First-principles data

Crystal  Case  Theory  Remark  Result
isolated neutral Sc–Pt atom pair  lowest-energy state found, with respect to the isolated atoms  scalar-relativistic PBE0  not checked against measurements; lacks spin-orbit coupling, which matters here  interaction energy (1.6 Å apart) 2.763 eV; interaction energy (1.8 Å apart) -2.549 eV; interaction energy (2 Å apart) -4.311 eV
isolated neutral Si–Cu atom pair  lowest-energy state found, with respect to the isolated atoms  scalar-relativistic PBE0  not checked against measurements  interaction energy (1.8 Å apart) -0.982 eV; interaction energy (2 Å apart) -2.002 eV
isolated neutral Fe–Cs atom pair  lowest-energy state found, with respect to the isolated atoms  scalar-relativistic r²SCAN  not checked against measurements  interaction energy (0.7 Å apart) 668.8 eV; interaction energy (0.8 Å apart) 411.4 eV; interaction energy (0.9 Å apart) 252.5 eV; interaction energy (1 Å apart) 155.4 eV; interaction energy (1.1 Å apart) 98.27 eV; interaction energy (1.2 Å apart) 64.26 eV
an isolated pair of neutral P and In atoms  lowest electronic state found, relative to the separate atoms  scalar-relativistic Hartree-Fock  not checked against measurements  interaction energy (0.25 Å apart) 7891.2 eV; interaction energy (0.3 Å apart) 5261.0 eV; interaction energy (0.35 Å apart) 3652.8 eV; interaction energy (0.4 Å apart) 2565.8 eV; interaction energy (0.45 Å apart) 1848.3 eV; interaction energy (0.5 Å apart) 1367.7 eV
an isolated pair of neutral Cl and Tc atoms  lowest electronic state found, relative to the separate atoms  scalar-relativistic MP2  not checked against measurements  interaction energy (0.3 Å apart) 5220.6 eV; interaction energy (0.35 Å apart) 3640.9 eV; interaction energy (0.4 Å apart) 2549.6 eV; interaction energy (0.45 Å apart) 1816.5 eV; interaction energy (0.5 Å apart) 1333.7 eV; interaction energy (0.6 Å apart) 769.0 eV
an isolated pair of neutral La and Au atoms  lowest electronic state found, relative to the separate atoms  scalar-relativistic CCSD(T)  not checked against measurements  interaction energy (0.45 Å apart) 6501.2 eV; interaction energy (0.5 Å apart) 4705.9 eV; interaction energy (0.6 Å apart) 2608.6 eV; interaction energy (0.7 Å apart) 1501.2 eV; interaction energy (0.8 Å apart) 907.3 eV; interaction energy (0.9 Å apart) 560.8 eV
single gas-phase pair of neutral Cs atoms  lowest-energy state found, with respect to the isolated atoms  scalar-relativistic LDA  not checked against measurements  interaction energy (2.4 Å apart) 4.162 eV; interaction energy (2.6 Å apart) 2.155 eV; interaction energy (2.8 Å apart) 1.076 eV; interaction energy (3 Å apart) 0.478 eV; interaction energy (3.25 Å apart) 0.050 eV; interaction energy (3.5 Å apart) -0.216 eV
isolated neutral Fe–Tl atom pair  lowest-energy state found, with respect to the isolated atoms  scalar-relativistic LDA  not checked against measurements  interaction energy (0.35 Å apart) 7537.5 eV; interaction energy (0.4 Å apart) 5130.8 eV; interaction energy (0.45 Å apart) 3618.8 eV; interaction energy (0.5 Å apart) 2617.4 eV; interaction energy (0.6 Å apart) 1405.6 eV; interaction energy (0.7 Å apart) 779.2 eV
an isolated pair of neutral Ne and Na atoms  lowest electronic state found, relative to the separate atoms  scalar-relativistic LDA  not checked against measurements  interaction energy (2.4 Å apart) 0.046 eV; interaction energy (2.6 Å apart) 0.016 eV; interaction energy (2.8 Å apart) -0.001 eV
an isolated pair of neutral Cr and Pb atoms  lowest electronic state found, relative to the separate atoms  scalar-relativistic Hartree-Fock  not checked against measurements; lacks spin-orbit coupling, which matters here  interaction energy (1.6 Å apart) 19.25 eV; interaction energy (1.8 Å apart) 8.958 eV; interaction energy (2 Å apart) 3.911 eV; interaction energy (2.2 Å apart) 1.437 eV; interaction energy (2.4 Å apart) 0.261 eV
isolated neutral Ge–As atom pair  lowest-energy state found, with respect to the isolated atoms  scalar-relativistic r²SCAN  not checked against measurements  interaction energy (0.6 Å apart) 935.0 eV; interaction energy (0.7 Å apart) 543.2 eV; interaction energy (0.8 Å apart) 304.8 eV; interaction energy (0.9 Å apart) 178.1 eV; interaction energy (1 Å apart) 108.3 eV; interaction energy (1.1 Å apart) 67.57 eV
isolated neutral Re–Au atom pair  lowest-energy state found, with respect to the isolated atoms  scalar-relativistic LDA  not checked against measurements; lacks spin-orbit coupling, which matters here  interaction energy (1.8 Å apart) 5.147 eV; interaction energy (2 Å apart) -0.181 eV; interaction energy (2.2 Å apart) -2.105 eV; interaction energy (2.4 Å apart) -2.701 eV